Relaxed structures from a DFT study of Fe at the Σ5 (210)[001] symmetric tilt grain boundary in bcc Mo

They can include metastable forms and reference structures, such as a clean host or a free molecule. Learned potentials proposed many of the starting structures, and made any amorphous part.

A periodic cell (1 Fe and 145 Mo atoms, net moment 2.8 μB), relaxed in r2SCAN with the first 21 atoms held:
146
Lattice="12.6031 0 0 0 7.0453 0 0 0 26.1918" pbc="T T T"
Mo 9.452 1.679 0
Mo 4.401 1.765 0.131
Mo 6.965 1.769 0.29
Mo 2.405 4.184 1.033
Mo 5.536 4.225 1.046
Mo 8.645 4.182 1.039
Mo 11.814 4.15 1.012
Mo 0.781 6.439 1.406
Mo 10.29 6.401 1.434
Mo 7.126 6.347 1.508
Mo 3.927 6.376 1.476
Mo 11.779 6.347 24.684
Mo 2.375 6.376 24.716
Mo 5.52 6.439 24.786
Mo 8.614 6.401 24.758
Mo 0.765 4.225 25.146
Mo 3.897 4.184 25.158
Mo 7.091 4.15 25.18
Mo 10.26 4.182 25.152
Mo 11.94 1.769 25.902
Mo 1.901 1.765 26.061
Mo 11.823 1.42 2.276
Mo 2.43 1.408 2.369
Mo 5.533 1.389 2.486
Mo 8.664 1.394 2.453
Mo 0.815 3.528 3.03
Mo 10.244 3.527 3.042
Mo 3.978 3.536 3.071
Mo 7.097 3.53 3.092
Mo 2.384 5.666 3.701
Mo 5.533 5.657 3.745
Mo 8.685 5.656 3.723
Mo 11.839 5.667 3.664
Mo 0.805 0.695 4.404
Mo 10.268 0.693 4.426
Mo 3.952 0.7 4.454
Mo 7.108 0.697 4.467
Mo 2.381 2.834 5.139
Mo 11.834 2.832 5.109
Mo 5.531 2.84 5.201
Mo 8.681 2.834 5.172
Mo 0.809 4.938 5.815
Mo 3.958 4.944 5.85
Mo 10.259 4.936 5.823
Mo 7.108 4.948 5.867
Mo 2.383 0.004 6.539
Mo 11.835 0.002 6.51
Mo 5.53 0.004 6.588
Mo 8.685 0.003 6.559
Mo 0.806 2.107 7.232
Mo 10.259 2.108 7.247
Mo 3.954 2.115 7.274
Mo 7.105 2.118 7.279
Mo 2.384 4.217 7.932
Mo 8.685 4.218 7.95
Mo 11.835 4.213 7.9
Mo 5.532 4.219 7.99
Mo 0.807 6.355 8.635
Mo 10.256 6.356 8.642
Mo 3.966 6.356 8.677
Mo 7.103 6.371 8.7
Mo 2.381 1.389 9.381
Mo 5.527 1.379 9.447
Mo 8.684 1.392 9.403
Mo 11.833 1.392 9.357
Mo 0.787 3.52 10.008
Mo 10.275 3.518 10.02
Mo 3.938 3.523 10.057
Mo 7.113 3.519 10.061
Mo 11.827 5.667 10.614
Mo 2.36 5.653 10.66
Mo 8.723 5.652 10.688
Mo 5.528 5.62 10.822
Mo 0.823 0.7 11.594
Mo 10.176 0.685 11.619
Mo 4.039 0.635 11.665
Fe 7.09 0.636 11.767
Mo 11.827 2.824 12.047
Mo 2.34 2.864 12.051
Mo 5.516 2.903 12.08
Mo 8.703 2.897 12.066
Mo 0.606 5.277 12.825
Mo 10.633 5.284 12.931
Mo 3.085 5.336 13.12
Mo 8.141 5.323 13.167
Mo 5.584 5.26 13.388
Mo 3.965 2.845 14.13
Mo 7.073 2.826 14.143
Mo 0.8 2.89 14.107
Mo 10.202 2.874 14.123
Mo 2.31 0.646 14.532
Mo 11.823 0.602 14.496
Mo 5.477 0.696 14.626
Mo 8.69 0.667 14.582
Mo 0.798 5.628 15.383
Mo 10.177 5.636 15.45
Mo 3.941 5.653 15.554
Mo 7.072 5.666 15.562
Mo 2.367 3.518 16.137
Mo 11.795 3.52 16.12
Mo 5.507 3.521 16.186
Mo 8.627 3.516 16.162
Mo 0.768 1.38 16.759
Mo 3.924 1.393 16.822
Mo 7.072 1.393 16.842
Mo 10.223 1.384 16.786
Mo 8.653 6.349 17.543
Mo 2.338 6.355 17.52
Mo 11.8 6.352 17.495
Mo 5.5 6.349 17.564
Mo 0.772 4.215 18.208
Mo 10.225 4.215 18.229
Mo 3.924 4.214 18.27
Mo 7.075 4.212 18.289
Mo 2.346 2.111 18.921
Mo 8.647 2.106 18.94
Mo 11.797 2.111 18.905
Mo 5.497 2.105 18.96
Mo 0.77 0.002 19.605
Mo 10.221 0 19.624
Mo 3.92 0.002 19.66
Mo 7.074 0 19.683
Mo 2.346 4.943 20.346
Mo 11.799 4.942 20.326
Mo 5.499 4.935 20.381
Mo 8.65 4.936 20.365
Mo 0.768 2.836 20.994
Mo 10.221 2.833 21.017
Mo 3.919 2.833 21.055
Mo 7.07 2.831 21.082
Mo 2.351 0.697 21.744
Mo 11.797 0.696 21.723
Mo 5.498 0.694 21.788
Mo 8.638 0.692 21.767
Mo 0.771 5.655 22.447
Mo 3.922 5.664 22.494
Mo 7.07 5.668 22.529
Mo 10.222 5.657 22.466
Mo 2.327 3.535 23.122
Mo 8.664 3.529 23.148
Mo 11.812 3.529 23.1
Mo 5.49 3.525 23.164
Mo 0.766 1.387 23.708
Mo 10.241 1.396 23.738
Mo 3.869 1.407 23.822
Mo 7.081 1.422 23.917

A periodic cell (1 Fe and 145 Mo atoms, net moment 2 μB), relaxed in r2SCAN with the first 21 atoms held:
146
Lattice="12.6031 0 0 0 7.0453 0 0 0 26.1918" pbc="T T T"
Mo 9.452 1.679 0
Mo 4.401 1.765 0.131
Mo 6.965 1.769 0.29
Mo 2.405 4.184 1.033
Mo 5.536 4.225 1.046
Mo 8.645 4.182 1.039
Mo 11.814 4.15 1.012
Mo 0.781 6.439 1.406
Mo 10.29 6.401 1.434
Mo 7.126 6.347 1.508
Mo 3.927 6.376 1.476
Mo 11.779 6.347 24.684
Mo 2.375 6.376 24.716
Mo 5.52 6.439 24.786
Mo 8.614 6.401 24.758
Mo 0.765 4.225 25.146
Mo 3.897 4.184 25.158
Mo 7.091 4.15 25.18
Mo 10.26 4.182 25.152
Mo 11.94 1.769 25.902
Mo 1.901 1.765 26.061
Mo 11.828 1.429 2.281
Mo 2.429 1.42 2.379
Mo 5.531 1.398 2.487
Mo 8.666 1.403 2.453
Mo 0.818 3.544 3.046
Mo 10.25 3.539 3.046
Mo 3.974 3.55 3.08
Mo 7.096 3.538 3.088
Mo 2.381 5.682 3.715
Mo 5.529 5.67 3.746
Mo 8.69 5.667 3.716
Mo 11.845 5.683 3.676
Mo 0.81 0.715 4.423
Mo 10.276 0.706 4.423
Mo 3.946 0.716 4.46
Mo 7.109 0.709 4.46
Mo 11.843 2.851 5.127
Mo 2.38 2.859 5.171
Mo 5.525 2.857 5.196
Mo 8.688 2.85 5.162
Mo 0.814 4.96 5.841
Mo 10.271 4.957 5.824
Mo 3.949 4.966 5.867
Mo 7.106 4.962 5.853
Mo 8.693 0.021 6.545
Mo 11.851 0.027 6.531
Mo 2.378 0.026 6.579
Mo 5.519 0.028 6.58
Mo 10.27 2.13 7.245
Mo 0.811 2.139 7.27
Mo 3.949 2.141 7.293
Mo 7.106 2.13 7.267
Mo 8.691 4.239 7.921
Mo 11.846 4.245 7.93
Mo 5.529 4.247 7.973
Mo 2.383 4.261 8.01
Mo 10.267 6.38 8.642
Mo 0.824 6.384 8.687
Mo 3.94 6.384 8.713
Mo 7.103 6.381 8.664
Mo 2.38 1.405 9.439
Mo 5.523 1.42 9.409
Mo 8.684 1.422 9.367
Mo 11.843 1.425 9.377
Mo 7.124 3.549 10.037
Mo 10.244 3.551 10.017
Mo 0.795 3.573 10.064
Mo 3.959 3.573 10.082
Mo 8.686 5.688 10.63
Mo 5.575 5.682 10.719
Mo 11.817 5.687 10.665
Mo 2.391 5.69 10.989
Mo 0.805 0.695 11.619
Mo 3.95 0.681 11.648
Mo 7.094 0.703 11.631
Mo 10.265 0.718 11.605
Mo 2.363 2.919 12.076
Mo 5.569 2.897 12.07
Mo 8.682 2.855 12.058
Mo 11.783 2.896 12.062
Mo 10.084 5.308 12.836
Mo 7.435 5.299 12.931
Mo 0.068 5.348 13.055
Mo 4.832 5.321 13.139
Fe 2.424 4.939 13.588
Mo 0.802 2.79 14.126
Mo 3.916 2.772 14.13
Mo 7.062 2.877 14.13
Mo 10.241 2.892 14.114
Mo 2.349 0.612 14.489
Mo 5.542 0.642 14.537
Mo 8.667 0.603 14.498
Mo 11.768 0.623 14.501
Mo 7.01 5.615 15.431
Mo 10.25 5.608 15.372
Mo 0.787 5.613 15.508
Mo 3.918 5.615 15.539
Mo 8.64 3.499 16.14
Mo 11.814 3.487 16.131
Mo 2.353 3.466 16.157
Mo 5.476 3.481 16.159
Mo 0.773 1.347 16.781
Mo 3.921 1.347 16.805
Mo 7.073 1.356 16.79
Mo 10.217 1.356 16.756
Mo 2.348 6.319 17.521
Mo 5.51 6.326 17.535
Mo 8.646 6.329 17.499
Mo 11.786 6.331 17.501
Mo 0.77 4.182 18.233
Mo 7.074 4.191 18.239
Mo 10.219 4.194 18.208
Mo 3.929 4.18 18.261
Mo 2.349 2.075 18.928
Mo 5.502 2.083 18.937
Mo 8.643 2.088 18.919
Mo 11.791 2.086 18.905
Mo 0.768 7.023 19.618
Mo 3.932 7.022 19.648
Mo 7.073 7.025 19.645
Mo 10.21 7.025 19.604
Mo 2.35 4.92 20.343
Mo 8.645 4.922 20.344
Mo 11.793 4.924 20.325
Mo 5.504 4.916 20.365
Mo 0.767 2.817 21.002
Mo 3.924 2.813 21.049
Mo 10.215 2.818 21.005
Mo 7.071 2.816 21.057
Mo 2.354 0.678 21.745
Mo 11.793 0.68 21.723
Mo 5.502 0.681 21.776
Mo 8.636 0.681 21.754
Mo 0.771 5.641 22.449
Mo 10.217 5.646 22.456
Mo 3.926 5.651 22.488
Mo 7.071 5.659 22.51
Mo 2.329 3.523 23.124
Mo 8.663 3.524 23.138
Mo 11.81 3.518 23.101
Mo 5.493 3.518 23.157
Mo 0.767 1.378 23.708
Mo 10.237 1.389 23.734
Mo 3.874 1.399 23.82
Mo 7.083 1.416 23.908

A periodic cell (1 Fe and 146 Mo atoms, net moment 1.1 μB), relaxed in r2SCAN with the first 21 atoms held:
147
Lattice="12.6031 0 0 0 7.0453 0 0 0 26.1918" pbc="T T T"
Mo 9.452 1.679 0
Mo 4.401 1.765 0.131
Mo 6.965 1.769 0.29
Mo 2.405 4.184 1.033
Mo 5.536 4.225 1.046
Mo 8.645 4.182 1.039
Mo 11.814 4.15 1.012
Mo 0.781 6.439 1.406
Mo 10.29 6.401 1.434
Mo 7.126 6.347 1.508
Mo 3.927 6.376 1.476
Mo 11.779 6.347 24.684
Mo 2.375 6.376 24.716
Mo 5.52 6.439 24.786
Mo 8.614 6.401 24.758
Mo 0.765 4.225 25.146
Mo 3.897 4.184 25.158
Mo 7.091 4.15 25.18
Mo 10.26 4.182 25.152
Mo 11.94 1.769 25.902
Mo 1.901 1.765 26.061
Mo 11.841 1.421 2.264
Mo 2.454 1.409 2.361
Mo 8.683 1.391 2.443
Mo 5.555 1.386 2.48
Mo 0.839 3.526 3.014
Mo 10.264 3.524 3.027
Mo 4.005 3.536 3.063
Mo 7.121 3.529 3.085
Mo 11.873 5.67 3.638
Mo 2.42 5.668 3.685
Mo 5.568 5.656 3.736
Mo 8.715 5.656 3.711
Mo 0.849 0.697 4.379
Mo 3.995 0.699 4.442
Mo 10.305 0.692 4.403
Mo 7.145 0.695 4.458
Mo 2.436 2.837 5.117
Mo 11.882 2.835 5.079
Mo 5.581 2.84 5.191
Mo 8.724 2.834 5.155
Mo 0.868 4.94 5.78
Mo 4.02 4.944 5.836
Mo 10.311 4.934 5.788
Mo 7.163 4.945 5.856
Mo 2.451 0.009 6.512
Mo 11.896 0.001 6.459
Mo 8.741 7.044 6.54
Mo 5.596 0.003 6.575
Mo 0.882 2.115 7.19
Mo 10.322 2.114 7.202
Mo 4.028 2.118 7.259
Mo 7.165 2.112 7.275
Mo 2.467 4.222 7.893
Mo 8.755 4.221 7.943
Mo 11.911 4.226 7.852
Mo 5.612 4.224 7.984
Mo 10.334 6.34 8.581
Mo 0.904 6.358 8.578
Mo 7.194 6.348 8.698
Mo 4.055 6.359 8.657
Mo 11.95 1.416 9.233
Mo 8.769 1.387 9.343
Mo 2.474 1.405 9.352
Mo 5.616 1.379 9.426
Mo 0.886 3.53 9.96
Mo 4.029 3.525 10.045
Mo 10.355 3.535 9.983
Mo 7.208 3.519 10.085
Mo 2.463 5.66 10.608
Mo 11.961 5.658 10.561
Mo 8.847 5.645 10.744
Mo 5.628 5.627 10.837
Mo 10.561 0.71 11.29
Mo 0.956 0.712 11.564
Mo 4.069 0.663 11.649
Mo 7.172 0.59 11.677
Mo 8.771 2.748 12.035
Mo 11.93 2.821 11.982
Mo 2.393 2.921 12.054
Mo 5.552 2.903 12.089
Mo 0.707 5.309 12.779
Mo 10.778 5.039 12.914
Fe 9.453 0.086 13.095
Mo 3.153 5.48 13.095
Mo 8.127 5.038 13.275
Mo 5.597 5.305 13.414
Mo 0.751 2.904 14.101
Mo 3.909 2.92 14.137
Mo 10.139 2.748 14.157
Mo 6.977 2.82 14.211
Mo 11.736 0.587 14.516
Mo 2.234 0.662 14.544
Mo 5.346 0.711 14.627
Mo 8.344 0.708 14.902
Mo 0.679 5.625 15.358
Mo 10.06 5.643 15.446
Mo 3.84 5.66 15.583
Mo 6.945 5.657 15.632
Mo 2.272 3.526 16.147
Mo 11.696 3.518 16.109
Mo 5.413 3.528 16.23
Mo 8.548 3.533 16.208
Mo 0.685 1.378 16.767
Mo 3.827 1.405 16.84
Mo 10.134 1.384 16.85
Mo 6.954 1.414 16.959
Mo 11.713 6.347 17.494
Mo 2.249 6.359 17.537
Mo 8.572 6.338 17.61
Mo 5.399 6.357 17.614
Mo 0.693 4.222 18.21
Mo 10.154 4.22 18.249
Mo 3.838 4.221 18.299
Mo 6.997 4.225 18.34
Mo 2.273 2.119 18.932
Mo 11.739 2.111 18.918
Mo 5.42 2.115 19.001
Mo 8.583 2.113 18.99
Mo 0.707 0.001 19.615
Mo 3.85 0.008 19.68
Mo 7.008 0.001 19.733
Mo 10.164 7.043 19.654
Mo 11.744 4.944 20.335
Mo 2.285 4.943 20.358
Mo 5.438 4.939 20.413
Mo 8.597 4.935 20.402
Mo 0.719 2.837 21.001
Mo 10.179 2.835 21.037
Mo 3.864 2.836 21.075
Mo 7.021 2.835 21.113
Mo 11.76 0.695 21.734
Mo 2.307 0.699 21.751
Mo 5.453 0.696 21.811
Mo 8.599 0.693 21.789
Mo 0.736 5.656 22.456
Mo 3.884 5.665 22.507
Mo 10.191 5.657 22.482
Mo 7.034 5.671 22.554
Mo 2.3 3.535 23.13
Mo 11.788 3.528 23.107
Mo 5.465 3.526 23.178
Mo 8.643 3.525 23.164
Mo 0.746 1.385 23.713
Mo 10.221 1.394 23.748
Mo 3.845 1.407 23.83
Mo 7.06 1.422 23.929

A periodic cell (1 Fe and 146 Mo atoms, net moment 1.1 μB), relaxed in r2SCAN with the first 21 atoms held:
147
Lattice="12.6031 0 0 0 7.0453 0 0 0 26.1918" pbc="T T T"
Mo 9.452 1.679 0
Mo 4.401 1.765 0.131
Mo 6.965 1.769 0.29
Mo 2.405 4.184 1.033
Mo 5.536 4.225 1.046
Mo 8.645 4.182 1.039
Mo 11.814 4.15 1.012
Mo 0.781 6.439 1.406
Mo 10.29 6.401 1.434
Mo 7.126 6.347 1.508
Mo 3.927 6.376 1.476
Mo 11.779 6.347 24.684
Mo 2.375 6.376 24.716
Mo 5.52 6.439 24.786
Mo 8.614 6.401 24.758
Mo 0.765 4.225 25.146
Mo 3.897 4.184 25.158
Mo 7.091 4.15 25.18
Mo 10.26 4.182 25.152
Mo 11.94 1.769 25.902
Mo 1.901 1.765 26.061
Mo 11.797 1.42 2.266
Mo 2.409 1.409 2.362
Mo 8.636 1.393 2.441
Mo 5.508 1.389 2.478
Mo 0.792 3.525 3.014
Mo 10.217 3.526 3.027
Mo 3.949 3.537 3.068
Mo 7.065 3.529 3.08
Mo 11.8 5.669 3.639
Mo 2.346 5.668 3.688
Mo 5.49 5.659 3.735
Mo 8.643 5.657 3.705
Mo 0.763 0.697 4.386
Mo 3.907 0.698 4.442
Mo 10.221 0.692 4.398
Mo 7.058 0.698 4.455
Mo 2.333 2.836 5.129
Mo 8.621 2.837 5.142
Mo 11.781 2.836 5.081
Mo 5.472 2.84 5.19
Mo 0.751 4.935 5.781
Mo 3.892 4.945 5.845
Mo 7.035 4.945 5.845
Mo 10.194 4.94 5.789
Mo 2.315 0.001 6.522
Mo 8.604 0.007 6.527
Mo 11.77 0.003 6.461
Mo 5.452 0.003 6.575
Mo 0.735 2.115 7.195
Mo 10.173 2.116 7.197
Mo 3.884 2.113 7.267
Mo 7.021 2.119 7.267
Mo 2.3 4.221 7.931
Mo 8.586 4.222 7.904
Mo 11.75 4.226 7.853
Mo 5.44 4.224 7.982
Mo 0.719 6.34 8.576
Mo 10.147 6.359 8.583
Mo 3.856 6.347 8.691
Mo 6.995 6.361 8.661
Mo 11.701 1.416 9.232
Mo 2.278 1.385 9.335
Mo 5.43 1.38 9.425
Mo 8.573 1.406 9.36
Mo 0.69 3.534 9.979
Mo 7.014 3.527 10.049
Mo 10.158 3.529 9.967
Mo 3.835 3.518 10.079
Mo 8.583 5.661 10.614
Mo 11.689 5.658 10.56
Mo 2.202 5.644 10.74
Mo 5.42 5.626 10.834
Mo 0.482 0.712 11.284
Mo 10.088 0.709 11.57
Mo 3.871 0.589 11.671
Mo 6.972 0.662 11.653
Mo 2.273 2.749 12.032
Mo 11.715 2.82 11.983
Mo 5.487 2.906 12.091
Mo 8.646 2.917 12.059
Mo 10.336 5.303 12.784
Mo 0.265 5.041 12.905
Fe 1.583 0.086 13.091
Mo 7.89 5.472 13.101
Mo 2.91 5.041 13.27
Mo 5.442 5.311 13.414
Mo 7.12 2.918 14.14
Mo 10.277 2.901 14.105
Mo 0.892 2.748 14.153
Mo 4.054 2.823 14.207
Mo 11.896 0.589 14.515
Mo 8.791 0.662 14.547
Mo 5.681 0.712 14.63
Mo 2.682 0.711 14.897
Mo 0.962 5.645 15.44
Mo 10.339 5.626 15.362
Mo 4.079 5.659 15.629
Mo 7.184 5.66 15.588
Mo 11.924 3.519 16.106
Mo 2.47 3.536 16.201
Mo 5.605 3.53 16.232
Mo 8.746 3.522 16.154
Mo 0.877 1.387 16.84
Mo 7.19 1.403 16.848
Mo 10.328 1.377 16.772
Mo 4.063 1.417 16.954
Mo 11.904 6.347 17.493
Mo 8.766 6.356 17.544
Mo 2.442 6.341 17.601
Mo 5.62 6.357 17.615
Mo 0.858 4.221 18.239
Mo 10.319 4.222 18.216
Mo 4.021 4.227 18.331
Mo 7.18 4.22 18.309
Mo 8.736 2.115 18.942
Mo 11.869 2.111 18.915
Mo 2.426 2.116 18.979
Mo 5.594 2.114 19.003
Mo 10.296 0.001 19.625
Mo 0.838 7.045 19.641
Mo 4.004 0.001 19.718
Mo 7.161 0.008 19.698
Mo 11.863 4.944 20.334
Mo 2.413 4.94 20.388
Mo 5.576 4.939 20.414
Mo 8.723 4.938 20.369
Mo 0.819 2.836 21.019
Mo 10.279 2.837 21.018
Mo 3.981 2.835 21.092
Mo 7.137 2.835 21.097
Mo 11.84 0.695 21.733
Mo 2.397 0.694 21.77
Mo 5.555 0.695 21.813
Mo 8.692 0.696 21.768
Mo 0.808 5.655 22.464
Mo 3.968 5.664 22.523
Mo 7.118 5.671 22.538
Mo 10.263 5.656 22.471
Mo 2.353 3.53 23.141
Mo 11.84 3.528 23.107
Mo 5.522 3.524 23.178
Mo 8.697 3.53 23.15
Mo 0.79 1.383 23.72
Mo 10.266 1.394 23.741
Mo 3.895 1.405 23.838
Mo 7.114 1.421 23.921

A periodic cell (1 Fe and 145 Mo atoms, net moment 2.3 μB), relaxed in r2SCAN with the first 21 atoms held:
146
Lattice="12.6031 0 0 0 7.0453 0 0 0 26.1918" pbc="T T T"
Mo 9.452 1.679 0
Mo 4.401 1.765 0.131
Mo 6.965 1.769 0.29
Mo 2.405 4.184 1.033
Mo 5.536 4.225 1.046
Mo 8.645 4.182 1.039
Mo 11.814 4.15 1.012
Mo 0.781 6.439 1.406
Mo 10.29 6.401 1.434
Mo 7.126 6.347 1.508
Mo 3.927 6.376 1.476
Mo 11.779 6.347 24.684
Mo 2.375 6.376 24.716
Mo 5.52 6.439 24.786
Mo 8.614 6.401 24.758
Mo 0.765 4.225 25.146
Mo 3.897 4.184 25.158
Mo 7.091 4.15 25.18
Mo 10.26 4.182 25.152
Mo 11.94 1.769 25.902
Mo 1.901 1.765 26.061
Mo 11.822 1.42 2.279
Mo 2.43 1.409 2.373
Mo 5.535 1.387 2.485
Mo 8.665 1.394 2.457
Mo 0.816 3.527 3.033
Mo 10.245 3.528 3.047
Mo 3.979 3.536 3.072
Mo 7.099 3.528 3.092
Mo 2.384 5.664 3.703
Mo 5.535 5.656 3.749
Mo 8.687 5.654 3.729
Mo 11.84 5.668 3.67
Mo 0.805 0.695 4.409
Mo 10.271 0.691 4.43
Mo 3.952 0.697 4.452
Mo 7.11 0.696 4.472
Mo 2.382 2.833 5.145
Mo 11.835 2.83 5.117
Mo 5.533 2.837 5.2
Mo 8.686 2.831 5.181
Mo 0.809 4.936 5.821
Mo 10.262 4.934 5.833
Mo 3.959 4.943 5.852
Mo 7.111 4.942 5.867
Mo 2.384 0.001 6.541
Mo 11.836 0.005 6.528
Mo 5.535 0.003 6.592
Mo 8.689 7.044 6.569
Mo 0.805 2.106 7.247
Mo 3.955 2.111 7.276
Mo 7.11 2.112 7.292
Mo 10.262 2.104 7.262
Mo 2.384 4.216 7.93
Mo 11.837 4.209 7.911
Mo 5.537 4.215 7.991
Mo 8.689 4.214 7.965
Mo 0.805 6.354 8.64
Mo 3.966 6.355 8.678
Mo 7.11 6.353 8.696
Mo 10.259 6.352 8.657
Mo 2.382 1.392 9.381
Mo 5.536 1.379 9.438
Mo 8.688 1.383 9.408
Mo 11.834 1.408 9.408
Mo 0.784 3.517 10.025
Mo 10.284 3.511 10.04
Mo 3.94 3.518 10.058
Mo 7.118 3.521 10.076
Mo 2.362 5.646 10.644
Mo 11.838 5.651 10.624
Mo 8.741 5.636 10.723
Mo 5.525 5.623 10.818
Mo 0.814 0.701 11.626
Mo 3.983 0.646 11.664
Mo 7.09 0.608 11.689
Mo 10.255 0.67 11.658
Fe 11.839 2.821 12.029
Mo 8.723 2.844 12.06
Mo 2.325 2.863 12.054
Mo 5.514 2.889 12.082
Mo 0.637 5.27 12.808
Mo 10.684 5.196 12.945
Mo 3.129 5.374 13.096
Mo 8.186 5.281 13.207
Mo 5.624 5.275 13.381
Mo 7.07 2.824 14.134
Mo 10.214 2.819 14.107
Mo 0.762 2.885 14.076
Mo 3.949 2.867 14.125
Mo 11.81 0.609 14.466
Mo 2.297 0.659 14.517
Mo 5.47 0.701 14.595
Mo 8.674 0.668 14.556
Mo 0.786 5.627 15.367
Mo 10.166 5.635 15.442
Mo 3.931 5.658 15.541
Mo 7.066 5.66 15.568
Mo 2.351 3.52 16.124
Mo 11.783 3.52 16.097
Mo 5.501 3.52 16.178
Mo 8.623 3.509 16.154
Mo 0.759 1.386 16.743
Mo 3.913 1.394 16.811
Mo 7.066 1.391 16.829
Mo 10.217 1.382 16.784
Mo 8.649 6.349 17.533
Mo 2.329 6.359 17.51
Mo 11.793 6.351 17.48
Mo 5.491 6.352 17.557
Mo 0.764 4.215 18.194
Mo 10.219 4.214 18.22
Mo 3.916 4.216 18.259
Mo 7.068 4.21 18.284
Mo 2.339 2.114 18.911
Mo 8.642 2.104 18.934
Mo 11.791 2.111 18.894
Mo 5.491 2.106 18.954
Mo 0.764 0.002 19.595
Mo 10.216 7.044 19.621
Mo 3.914 0.003 19.652
Mo 7.068 -0.001 19.675
Mo 2.341 4.944 20.338
Mo 11.794 4.942 20.318
Mo 5.493 4.936 20.374
Mo 8.645 4.936 20.359
Mo 0.764 2.836 20.987
Mo 3.914 2.834 21.048
Mo 10.217 2.833 21.012
Mo 7.066 2.83 21.078
Mo 2.346 0.698 21.738
Mo 11.794 0.696 21.718
Mo 5.494 0.694 21.784
Mo 8.634 0.692 21.763
Mo 0.768 5.656 22.442
Mo 3.919 5.664 22.49
Mo 7.067 5.668 22.526
Mo 10.219 5.657 22.463
Mo 2.324 3.536 23.118
Mo 8.662 3.529 23.145
Mo 11.81 3.529 23.097
Mo 5.487 3.527 23.16
Mo 0.765 1.387 23.706
Mo 10.238 1.396 23.736
Mo 3.868 1.408 23.818
Mo 7.078 1.422 23.915

A periodic cell (1 Fe and 145 Mo atoms, net moment 2.5 μB), relaxed in r2SCAN with the first 21 atoms held:
146
Lattice="12.6031 0 0 0 7.0453 0 0 0 26.1918" pbc="T T T"
Mo 9.452 1.679 0
Mo 4.401 1.765 0.131
Mo 6.965 1.769 0.29
Mo 2.405 4.184 1.033
Mo 5.536 4.225 1.046
Mo 8.645 4.182 1.039
Mo 11.814 4.15 1.012
Mo 0.781 6.439 1.406
Mo 10.29 6.401 1.434
Mo 7.126 6.347 1.508
Mo 3.927 6.376 1.476
Mo 11.779 6.347 24.684
Mo 2.375 6.376 24.716
Mo 5.52 6.439 24.786
Mo 8.614 6.401 24.758
Mo 0.765 4.225 25.146
Mo 3.897 4.184 25.158
Mo 7.091 4.15 25.18
Mo 10.26 4.182 25.152
Mo 11.94 1.769 25.902
Mo 1.901 1.765 26.061
Mo 11.813 1.421 2.282
Mo 2.423 1.409 2.372
Mo 5.53 1.386 2.484
Mo 8.661 1.394 2.457
Mo 0.809 3.525 3.033
Mo 3.972 3.533 3.07
Mo 7.093 3.528 3.092
Mo 10.239 3.53 3.05
Mo 2.373 5.661 3.698
Mo 5.526 5.654 3.746
Mo 8.68 5.656 3.73
Mo 11.83 5.667 3.675
Mo 0.795 0.693 4.411
Mo 3.941 0.694 4.449
Mo 10.259 0.691 4.432
Mo 7.103 0.694 4.469
Mo 2.368 2.833 5.147
Mo 11.824 2.829 5.123
Mo 5.521 2.833 5.194
Mo 8.675 2.833 5.184
Mo 0.794 4.933 5.821
Mo 3.945 4.938 5.848
Mo 10.25 4.935 5.836
Mo 7.1 4.939 5.866
Mo 11.818 0 6.523
Mo 2.364 7.041 6.538
Mo 5.523 0.001 6.576
Mo 8.677 7.042 6.58
Mo 0.79 2.102 7.246
Mo 3.937 2.102 7.271
Mo 7.093 2.109 7.289
Mo 10.247 2.106 7.266
Mo 11.82 4.212 7.921
Mo 2.364 4.219 7.952
Mo 5.517 4.212 7.969
Mo 8.671 4.215 7.982
Mo 0.785 6.35 8.639
Mo 10.236 6.349 8.667
Mo 3.943 6.352 8.669
Mo 7.096 6.35 8.692
Mo 2.36 1.348 9.402
Mo 5.514 1.384 9.408
Mo 8.665 1.375 9.426
Mo 11.814 1.385 9.368
Mo 0.805 3.523 10.014
Mo 3.903 3.522 10.037
Mo 10.255 3.517 10.045
Mo 7.076 3.522 10.067
Fe 2.357 5.672 10.578
Mo 11.853 5.652 10.642
Mo 5.446 5.643 10.707
Mo 8.68 5.626 10.816
Mo 0.77 0.686 11.625
Mo 7.104 0.614 11.68
Mo 10.205 0.639 11.653
Mo 3.962 0.661 11.664
Mo 2.347 2.838 12.049
Mo 11.846 2.86 12.043
Mo 5.468 2.878 12.057
Mo 8.672 2.893 12.077
Mo 0.961 5.282 12.772
Mo 3.517 5.294 12.89
Mo 11.078 5.348 13.102
Mo 5.99 5.326 13.21
Mo 8.558 5.273 13.374
Mo 7.096 2.836 14.128
Mo 0.765 2.917 14.098
Mo 3.962 2.901 14.118
Mo 10.211 2.856 14.125
Mo 2.347 0.62 14.494
Mo 11.852 0.651 14.512
Mo 5.477 0.682 14.555
Mo 8.672 0.699 14.589
Mo 0.776 5.637 15.352
Mo 3.977 5.651 15.44
Mo 10.219 5.657 15.535
Mo 7.089 5.664 15.569
Mo 2.364 3.53 16.12
Mo 11.795 3.525 16.128
Mo 5.526 3.521 16.157
Mo 8.649 3.524 16.173
Mo 0.783 1.386 16.748
Mo 3.931 1.392 16.788
Mo 7.079 1.397 16.828
Mo 10.233 1.395 16.805
Mo 2.357 6.36 17.494
Mo 5.498 6.357 17.536
Mo 11.821 6.361 17.502
Mo 8.657 6.356 17.55
Mo 0.784 4.225 18.196
Mo 3.933 4.224 18.233
Mo 7.079 4.217 18.285
Mo 10.233 4.219 18.251
Mo 2.356 2.118 18.905
Mo 5.5 2.111 18.939
Mo 8.65 2.109 18.945
Mo 11.807 2.114 18.908
Mo 0.785 0.007 19.597
Mo 3.928 0.006 19.634
Mo 10.229 0.005 19.637
Mo 7.07 0.005 19.675
Mo 2.356 4.948 20.332
Mo 11.809 4.947 20.328
Mo 5.5 4.94 20.368
Mo 8.652 4.941 20.365
Mo 0.778 2.841 20.988
Mo 3.924 2.837 21.037
Mo 10.226 2.837 21.024
Mo 7.071 2.835 21.077
Mo 2.356 0.702 21.734
Mo 11.803 0.698 21.724
Mo 5.499 0.698 21.778
Mo 8.639 0.694 21.768
Mo 0.778 5.659 22.444
Mo 3.925 5.668 22.482
Mo 7.071 5.671 22.525
Mo 10.225 5.658 22.47
Mo 2.331 3.54 23.115
Mo 8.664 3.53 23.148
Mo 11.816 3.53 23.1
Mo 5.491 3.531 23.156
Mo 0.771 1.39 23.706
Mo 10.242 1.398 23.739
Mo 3.873 1.41 23.816
Mo 7.079 1.423 23.915
